r²SCAN run on aluminium nitride, (Mg_Al–Y_Al) defect complex, most stable geometry for each charge state (remark: not checked against measurements) finished: relaxation volume (charge 0) = 16.5 Å³, slope of the formation energy with tensile biaxial strain in the (001) plane (charge 0) = -440 meV/%, slope of the formation energy with tensile strain under uniaxial stress along [100] (charge 0, minimum over orientations) = -161 meV/%, slope of the formation energy with tensile strain under uniaxial stress along [100] (charge 0, maximum over orientations) = -149 meV/%
DD-r2SCAN run on baddeleyite-type hafnium dioxide, (F_O–Sc_Hf) defect complex, most stable geometry for each charge state (remark: not checked against measurements) finished: relaxation volume (charge 0) = 0.2 Å³, slope of the formation energy with tensile biaxial strain in the (001) plane (charge 0) = 6 meV/%, slope of the formation energy with tensile strain under uniaxial stress along [100] (charge 0) = -10 meV/%
r²SCAN run on monoclinic zirconium oxide, (Al_Zr–N_O) defect complex, most stable geometry for each charge state (remark: not checked against measurements) finished: relaxation volume (charge +2, Fermi level at the valence band top) = -2.1 Å³, relaxation volume (charge +2, Fermi level at the conduction band bottom) = -1.9 Å³, slope of the formation energy with tensile biaxial strain in the (001) plane (charge +2, Fermi level at the valence band top) = -52 meV/%, slope of the formation energy with tensile strain under uniaxial stress along [100] (charge +2, Fermi level at the valence band top) = -24 meV/%
r²SCAN run on sapphire (aluminium oxide), (Ga_Al–La_Al) defect complex, most stable geometry for each charge state (remark: not checked against measurements) finished: relaxation volume (charge -2, Fermi level at the valence band top) = 32.3 Å³, relaxation volume (charge -2, Fermi level at the conduction band bottom) = 16.4 Å³, slope of the formation energy with tensile biaxial strain in the (001) plane (charge -2, Fermi level at the valence band top) = -1251 meV/%, slope of the formation energy with tensile strain under uniaxial stress along [100] (charge -2, Fermi level at the valence band top, minimum over orientations) = -503 meV/%, slope of the formation energy with tensile strain under uniaxial stress along [100] (charge -2, Fermi level at the valence band top, maximum over orientations) = -373 meV/%
r²SCAN run on tantalum heminitride (P-31m), S_i defect, lowest-energy site, S kicks out N and occupies its site, S coordinated by 6 Ta and 1 N, host N displaced off-lattice (remark: rough, from a coarse k-mesh) finished: relaxation volume = 14.1 Å³
r²SCAN run on gallium(III) arsenide, Ru_Ga defect, most stable geometry for each charge state finished: relaxation volume (charge +1, Fermi level at the valence band top) = -2.4 Å³, relaxation volume (charge +1, Fermi level at the conduction band bottom) = 15.4 Å³, slope of the formation energy with tensile biaxial strain in the (001) plane (charge +1, Fermi level at the valence band top) = 12 meV/%, slope of the formation energy with tensile strain under uniaxial stress along [110] (charge +1, Fermi level at the valence band top) = 6 meV/%
r²SCAN run on HfSi2 (Cmcm), interstitial C next to a vacancy of Hf finished: relaxation volume (216-site supercell) = -0.6 Å³, distance from the defect atom to the nearest Si atom = 1.83 Å, distance from the C defect atom to the center of the vacant site = 1.59 Å, Bader charge of the C defect atom = -2.66 e
r²SCAN run on 4H-SiC (P63mc), Ga on Si's site next to Si on C's site, in its lowest form at each charge (remark: the pair may not be bound; not checked against measurements) finished: relaxation volume (charge -1, Fermi level at the valence band top) = 19.5 Å³, relaxation volume (charge -1, Fermi level at the conduction band bottom) = 19.1 Å³, slope of the formation energy with tensile biaxial strain in the (001) plane (charge -1, Fermi level at the valence band top) = -459 meV/%, slope of the formation energy with tensile strain under uniaxial stress along [100] (charge -1, Fermi level at the valence band top, minimum over orientations) = -197 meV/%, slope of the formation energy with tensile strain under uniaxial stress along [100] (charge -1, Fermi level at the valence band top, maximum over orientations) = -177 meV/%
DD-r2SCAN run on zinc(II) oxide, Se_O defect, most stable geometry for each charge state (remark: not checked against measurements) finished: relaxation volume (charge +1, Fermi level at the valence band top) = 17.0 Å³, relaxation volume (charge +1, Fermi level at the conduction band bottom) = 19.5 Å³, slope of the formation energy with tensile biaxial strain in the (001) plane (charge +1, Fermi level at the valence band top) = -237 meV/%, slope of the formation energy with tensile strain under uniaxial stress along [100] (charge +1, Fermi level at the valence band top) = -65 meV/%
GGA-PBEsol run on c-boron nitride, (Fe_B–Vac_B) defect complex, ground-state configuration along the migration path (remark: not checked against measurements) finished: relaxation volume (charge -3, Fermi level at the valence band top) = 9.6 Å³, relaxation volume (charge -3, Fermi level at the conduction band bottom) = 8.3 Å³
HSE06 run on rutile GeO2 (P42/mnm), interstitial Ar, in the lowest form on its migration path (remark: not checked against measurements) finished: relaxation volume (charge 0) = 23.1 Å³
r²SCAN run on zircon-type hafnium orthosilicate, (F_O–N_O) defect complex, most stable geometry for each charge state (remark: not checked against measurements) finished: relaxation volume (charge +1, Fermi level at the valence band top) = 3.6 Å³, relaxation volume (charge +1, Fermi level at the conduction band bottom) = 7.6 Å³
GGA-PBEsol run on zinc-blende InP (F-43m), interstitial Ti, in the lowest form on its migration path (remark: the same calculation in r2SCAN missed its lab check) finished: relaxation volume (charge +4, Fermi level at the valence band top) = 28.8 Å³, relaxation volume (charge +4, Fermi level at the conduction band bottom) = 80.2 Å³
r²SCAN run on rhombohedral lanthanum aluminum oxide, As_i defect, ground-state configuration along the migration path (remark: rough, as the host's stress is far from linear; not checked against measurements) finished: relaxation volume (charge +3, Fermi level at the valence band top) = 26.1 Å³, relaxation volume (charge +3, Fermi level at the conduction band bottom) = 23.3 Å³
GGA-PBEsol run on rocksalt tantalum monocarbide, (Zr_Ta–Vac_Ta) defect complex, ground-state configuration along the migration path (remark: a rival form or path lies close; not checked against measurements) finished: relaxation volume = 0.2 Å³
r²SCAN run on diamond-cubic Ge (Fd-3m), Ga on Ge's site next to N on Ge's site, in its lowest form at each charge finished: relaxation volume (charge -2, Fermi level at the valence band top) = -16.8 Å³, relaxation volume (charge -2, Fermi level at the conduction band bottom) = -31.7 Å³, slope of the formation energy with tensile biaxial strain in the (001) plane (charge -2, Fermi level at the valence band top, minimum over orientations) = 87 meV/%, slope of the formation energy with tensile biaxial strain in the (001) plane (charge -2, Fermi level at the valence band top, maximum over orientations) = 120 meV/%, slope of the formation energy with tensile strain under uniaxial stress along [110] (charge -2, Fermi level at the valence band top, minimum over orientations) = -22 meV/%, slope of the formation energy with tensile strain under uniaxial stress along [110] (charge -2, Fermi level at the valence band top, maximum over orientations) = 117 meV/%